Calculated properties

With AM05, we obtain for Ti₂CN (R3̄m, #166) a density of states within about 0.4 eV of the Fermi energy of 0.308 states/eV per atom.

Calculations on Ni_Fe in filled skutterudite NaFe₄Sb₁₂ (25% Ni) with optB86b-vdW yield a density of states within about 0.4 eV of the Fermi energy of 0.615 states/eV per atom, a spin polarisation near the Fermi level of -28.10 %, a total magnetic moment per cell of 1.022 μ_B and a maximum spin magnetic moment on a single atom of 0.358 μ_B.

With optB88-vdW, we obtain for Co_Ni× in Fe₃Co₂Ni (P4/mmm, #123) (24-atom cell) a density of states within about 0.4 eV of the Fermi energy of 1.006 states/eV per atom, a spin polarisation near the Fermi level of -69.37 %, a total magnetic moment per cell of 49.84 μ_B and a maximum spin magnetic moment on a single atom of 2.739 μ_B.

Calculations on Oᵢ× in CuMnSb (I4̄m2, #119) (24-atom cell) with LDA yield a density of states within about 0.4 eV of the Fermi energy of 0.463 states/eV per atom, a total magnetic moment per cell of 0.090 μ_B and a maximum spin magnetic moment on a single atom of 3.897 μ_B.

Calculations on Pt2SSe3 (P3m1) with PBE+D3(BJ) yield a density of states within about 0.4 eV of the Fermi energy of 0.235 states/eV per atom.

Calculations on Au3AgIn (P3m1) with PBE (remark: doubtful) yield a density of states within about 0.4 eV of the Fermi energy of 0.317 states/eV per atom.

With r²SCAN, we obtain for As_Si (3-fold site) in ordered Si₀.₅Sn₀.₅ (Ama2, #40) (1 in 16) a density of states within about 0.4 eV of the Fermi energy of 0.362 states/eV per atom.

With rev-vdW-DF2, we obtain for P_Si (site 2 of 6) in ordered Sn₀.₂Ge₀.₂Si₀.₆ (R3m, #160) (1 in 18) (remark: doubtful) a density of states within about 0.4 eV of the Fermi energy of 0.138 states/eV per atom.